Calculated properties

bare NiSi(010), in the setting Pnma, whose b is the shortest axis, C atom (in C3NiO3; bonded to O and Ni, and to Ni of the surface) of reacted Ni(CO)4 (split into C3NiO3 (on Ni and Si) and CO (on Ni)), coverage 0.89 per nm² by r²SCAN ΔSCF on r²SCAN+rVV10 geometries (remark: not checked against measurements; the thin slab distorts; the surface is metastable, as it has a lower form; other products may be lower) => core-level C 1s binding-energy shift (relative to C bonded to O and Ni in gaseous Ni(CO)4, after adding the adsorbate-free surface's work function) -3.22 eV, initial-state part of the C 1s shift (relative to C bonded to O and Ni in gaseous Ni(CO)4, after adding the adsorbate-free surface's work function) 0.02 eV, final-state (screening) part of the C 1s shift (relative to C bonded to O and Ni in gaseous Ni(CO)4, after adding the adsorbate-free surface's work function) -3.24 eV
melt-quenched amorphous InGaZnO4 (quench rate 270 K/ps), O atom (bonded to 1 Ga and 2 Zn; 3.39 Å from the defect) at an O vacancy (charge 0; the missing O was bonded to 1 In and 2 Ga; nearest metals Ga at 1.7 Å, In at 2.0 Å, Ga at 2.1 Å, Ga at 3.0 Å and Zn at 3.3 Å) by r2SCAN (remark: not checked against measurements; a learned potential made the glass; with the core hole its sign may differ) => initial-state O 1s binding-energy shift (relative to its element's mean in the defect-free film) -0.32 eV, initial-state O 1s binding-energy shift (relative to the same atom without the defect) -0.16 eV
N-site-doped GaN (P63mc, [O]/([O]+[N]) = 2.78%, N_O = 1.2×10²¹ cm⁻³), periodic neutral impurities, r2SCAN lattice of the undoped host, spin-orbit coupling neglected by HSE06 on r²SCAN geometries (remark: this method missed its lab check) => computed change in the band gap (undoped host with as many electrons in jellium) -0.132 eV, rise of the absorption edge (undoped host with as many electrons in jellium) 1.437 eV, optical effective mass (undoped host with as many electrons in jellium) 0.436 m_e, unscreened plasma energy (undoped host with as many electrons in jellium) 1.96 eV
process MnH(CO)5(g) + e⁻ → Mn(CO)5(g) + H⁺(g) + 2e⁻ by r²SCAN-D4//ωB97X-D3(BJ) (remark: not checked against measurements) => thermochemical threshold energy at 0 K 16.35 eV
wurtzite GaN with Ca on 16.7% of the cation sites and Ti on 16.7% of the cation sites, (0001) film at -2% biaxial strain, one quasi-random Ga32Ca8Ti8N48 cell, single domain by r2SCAN (remark: not checked against measurements) => piezoelectric constant e33 0.66 C/m², piezoelectric constant e31 -0.61 C/m², piezoelectric constant e15 -0.38 C/m², piezoelectric constant e31,f of a clamped film -0.88 C/m²
gas-phase dissociative electron attachment e⁻ + Si(iPr)Cl3 → Si(iPr)Cl2 + Cl⁻ by r²SCAN-D4//ωB97X-D3(BJ) (remark: not checked against measurements) => thermochemical threshold energy at 0 K 1.11 eV
clean Si(100)-p(2×2) surface with asymmetric dimers, surface Si atom (bonded to 3 Si, and to Si of the adsorbate; 0.2 Å below the adsorbate-free surface's top heavy atom) beside the adsorbed product of the step SiMe3(NMe2) → SiMe3* + NMe2*, surface concentration Γ = 0.85 nm⁻² by HSE06 ΔSCF on r²SCAN+rVV10 geometries (remark: its lab check passed, but had no case like this; the product may have lower forms) => core-level Si 2p3/2 binding energy (from the vacuum level of the adsorbate-free surface, calibrated to one measured line) 104.25 eV, core-level Si 2p3/2 binding-energy shift (relative to the substrate's own line) -0.04 eV
rutile TiO2 supercell (8 formula units) containing 1 oxygen vacancy and 2 Lu substituting for Ti, zero-stress geometry, most favorable configuration found, SG Imm2, directions from the ideal rutile cell, a ≤ b by LDA (remark: the same calculation in PBEsol on the r2SCAN+rVV10 structure missed its lab check) => optical permittivity along a 5.53, optical permittivity along b 5.53, optical permittivity along c 6.09
hcp hafnium, relaxed using the r2SCAN functional by HSE06 + Boltzmann transport with a constant mean free path (remark: not checked against measurements) => transverse orbital magnetoresistance Δρ/ρ (averaged over three axes, with field times mean free path at 100 T nm) 0.28 %, transverse orbital magnetoresistance Δρ/ρ (averaged over three axes, with field times mean free path at 1000 T nm) 18 %, longitudinal orbital magnetoresistance Δρ/ρ (averaged over three axes, with field times mean free path at 100 T nm) 0.047 %, longitudinal orbital magnetoresistance Δρ/ρ (averaged over three axes, with field times mean free path at 1000 T nm) 1.1 %
hydroxylated α-Al2O3(0001) surface (15.3 bridging OH nm⁻²), reaction O-H* + O-MoF5* → (O)2MoF4* + HF (later ligand exchange; following O-H* + MoF6 → O-MoF5* + HF; the grafted Mo is bonded to one O of the surface), cell cross-section 1.37 nm² parallel to the surface by ωB97M-V//r²SCAN+rVV10 (remark: not checked against measurements) => reaction energy (to the separated products) 1.10 eV, reaction energy (to the separated products, at the best site found) 0.55 eV, reaction energy (to the adsorbed products, before desorption) 0.50 eV, desorption energy of the gaseous product 0.61 eV
an isolated pair of neutral N and Ca atoms, lowest electronic state found, relative to the separate atoms by scalar-relativistic r²SCAN (remark: not checked against measurements) => interaction energy (0.1 Å apart) 10340.1 eV, interaction energy (0.125 Å apart) 7264.0 eV, interaction energy (0.15 Å apart) 5363.1 eV, interaction energy (0.2 Å apart) 3174.4 eV, interaction energy (0.25 Å apart) 2000.4 eV, interaction energy (0.3 Å apart) 1325.6 eV
NH3(ad) + O(ad) → NH2(ad) + OH(ad) on RhSi(011) (MnP prototype, Si termination, b < a < c) by rev-vdW-DF2 (remark: not checked against measurements) => reaction energy (each species adsorbed separately) -1.10 eV
α-cristobalite SiO2(101) slab with single (Q3) silanols at a coverage of 4.9 nm⁻², O atom (in H3HfO3; bonded to H and Hf; accepting an H bond from O; one of 3 alike) of the adsorbed product of the step O-HfCl(OH)2* + H2O → O-Hf(OH)3* + HCl (earlier: HfCl4 binds at O-H and loses Cl as HCl, then H2O replaces the grafted group's Cl with OH, releasing HCl (twice)), surface concentration Γ = 0.61 nm⁻² by r²SCAN on r²SCAN+rVV10 geometries (remark: the product may have lower forms) => Bader charge of O (ground state) -1.31 e, Bader charge of O (with the core hole, counting its charge) -0.93 e, adsorbate's gain of Bader electrons with the core hole (which overstates the charge transfer) 0.16, range of the initial-state O 1s shifts over the like atoms (highest less lowest) 0.15 eV
fragmentation of adsorbed SiH2Cl2 into adsorbed SiH2Cl and one chlorine adatom on the Si-terminated (111) face of C54 TiSi2 precovered with bromine at an areal density of 8.8 atoms/nm², 1.36 nm² of surface per periodic cell by optB88-vdW//rev-vdW-DF2 (remark: the same calculation in rev-vdW-DF2 missed its lab check on clean surfaces' barriers; the surface itself rearranges; an adsorbed state may be short-lived; the layer has a lower arrangement that the search missed; counts from the reactant's rearranged layer; the top may be too high, as its layer is in a higher form than the reactant's; the search may have missed a lower arrangement of the layer; may include a further rebuilding of the surface; the layer is metastable; only an estimate, as no saddle converged) => reverse activation barrier from the separately adsorbed products 2.51 eV
bare Cu(111), reaction [C2H3O2]* + Hf(MeCp)2Me(OMe) → Me* + [C2H3O2]Hf(MeCp)2(OMe)* (Hf(MeCp)2Me(OMe) = methoxo(methyl)bis(methylcyclopentadienyl)hafnium) at a full inhibitor layer of acetic acid (bound by AcOH → C2H3O2* + ½ H2; 6.7 per nm²), 1.48 nm² cell, gas at 10 Pa by transition-state theory on rev-vdW-DF2//r²SCAN+rVV10 (remark: not checked against measurements; a higher saddle may lie on the way; a product has no bond to the surface, and might desorb; an unconfirmed saddle; with estimated vibrations) => log10 of the reverse rate constant in s⁻¹ (250 °C) -17.2
gaseous W(CO)5(NCMe), name: (acetonitrile)pentacarbonyltungsten by ωB97M-V//ωB97X-D3(BJ) (remark: not checked against measurements; far from the other functionals) => vertical ionization energy 7.12 eV, adiabatic ionization energy 6.94 eV
thermal ALD of Mo3Si on Si-terminated Mo3Si(110) using MoI4, SiCl4 and H2 in sequence, doses: 10 Pa for 2 s then 100 Pa for 10 s then 100 Pa for 10 s, with 5 s purges by a mean-field microkinetic model on RPBE//rev-vdW-DF2 (worse than guessing on published processes) (remark: this model missed its lab check; growth from the precursor alone may be false; no growth of Mo3Si; that may be false, as this functional puts deposition too far uphill; not yet steady) => net Mo growth per cycle (100 °C) 0.13 atoms/nm², net Si growth per cycle (100 °C) 0.00 atoms/nm²
ferroelectric Pca2_1 Hf0.5Zr0.5O2(001) film sandwiched between Au(111) electrodes under short-circuit conditions, tFE = 8 cation layers, ordered alloy, Au (FCC) strained to match the FE, single domain, abrupt metal/FE interfaces, P = 0 for cubic fluorite by r²SCAN+rVV10 (remark: not checked against measurements; an electrode reconstructed) => out-of-plane polarization in the film's middle as a share of the bulk's 102 %
adsorbed SiH4 on amorphous HfO2 at an OH coverage of 6.7 groups per nm², adsorbed without dissociation, 0.84/nm² by r²SCAN+rVV10 (remark: one small patch, and a learned potential made the glass) => net Bader charge on the adsorbate 0.00 e, vacuum level shift on adsorption -0.04 eV
gaseous AlH(iBu), name: hydrido(isobutyl)aluminium by B2GP-PLYP-D3(BJ)//ωB97X-D3(BJ) (remark: not checked against measurements) => vertical ionization energy 7.07 eV, vertical electron affinity 0.51 eV, adiabatic electron affinity 0.93 eV, anion vertical detachment energy 1.20 eV
TiC (titanium carbide) (No. 225), γ-line for a rigid shift of 1/6[-1-12] on the (111) plane by RPBE on r²SCAN geometries (remark: not checked against measurements) => fault energy after the whole slip (relaxed only along the normal) 2671 mJ/m²
an O vacancy with added H near the interface of amorphous HfO2 on amorphous In3GaZn2O8, 6.4 Å into the amorphous In3GaZn2O8 from interface 1 by r2SCAN (remark: one site in one model; one charge is only metastable; the glass itself may hold the carrier; the passivant doesn't stay bonded at the defect; a nearby site is lower; a lower state of another sort isn't counted; the same calculation in HSE06 missed its lab check) => transition level above valence band of amorphous In3GaZn2O8 (+3/+1) 1.63 eV
gaseous In(MeCp)Me2⁺, doublet, cation of: dimethyl(methylcyclopentadienyl)indium by ωB97X-D3(BJ) => Hirshfeld charge on the In atom 0.70 e, Hirshfeld charge on the methylcyclopentadienyl ligand 0.40 e, least positive Hirshfeld charge on one methyl ligand -0.06 e, most positive Hirshfeld charge on one methyl ligand -0.05 e, Hirshfeld spin population on the In atom 0.03, Hirshfeld spin population on the methylcyclopentadienyl ligand 0.93
borosilicate glass with 4 B per 15 Si and one extra Ru atom, cell average, taking the minimum-energy configuration from each cell by HSE06 on r²SCAN geometries (remark: not checked against measurements; the glass is a bond-switching model; inside a band) => transition level above valence band (+3/+2) -0.36 eV
atomic Cl adsorbed on fluorinated monoclinic ZrO2(001), with 7.5 bridging F per nm², at an adsorbate coverage of 0.93 per square nanometre by r²SCAN+rVV10 => net Bader charge on the adsorbate -0.28 e, vacuum level shift on adsorption 0.21 eV, magnitude of the adsorbate's Hirshfeld spin moment 0.54 μB
CH3CH(CH2)CH3 transfer from Al(CH3CH(CH2)CH3)3Cl* to the Al/Sc-terminated Al3Sc(111) surface to give Al(CH3CH(CH2)CH3)2Cl* and CH3CH(CH2)CH3* by rev-vdW-DF2 (remark: this method missed its lab check) => activation barrier from the adsorbed reactant 0.75 eV
gaseous RhH(SiHCl2)(MeCp) by ωB97X-D3(BJ) => dipole moment 2.65 D
adsorbed Co monomer on compressively strained Ru(0001) (3%, biaxial) by r²SCAN+rVV10 (remark: this method missed its lab check on metal adatoms) => adsorption energy from the free atom (negative if bound) -3.920 eV
gaseous TiF2(NH3), name: amminedifluorotitanium by ωB97M-V//ωB97X-D3(BJ) => ground-state spin multiplicity 3
Mo2N (I41/amd), Co migration by the vacancy mechanism, on Mo's site, paired with a vacancy of Mo by r2SCAN => Bader charge of Co (at the transition state) 0.26 e, magnetic moment of Co (at the transition state) 1.38 μB, relaxation volume (at the transition state) -4.9 Å³, shortest Co-N distance (at the transition state) 2.05 Å, shortest Co-Mo distance (at the transition state) 2.45 Å
bare Mo(110) surface, band of the rock of NH2 bonded to two Mo (one mode per cell) at the reacting site after the step NH3 → NH2* + H* (NH3 dissociates at a bond to H), cell covering 1.1 square nanometres by rev-vdW-DF2 (remark: such values missed their lab check in r2SCAN+rVV10; the product may have lower forms) => harmonic wavenumber 612 cm-1
gaseous Bi(OMe), name: methoxobismuth by ωB97M-V//ωB97X-D3(BJ) => Bi 6p share of the extra electron's orbital in the relaxed anion 96 %, root-mean-square radius of the extra electron's orbital in the relaxed anion 2.1 Å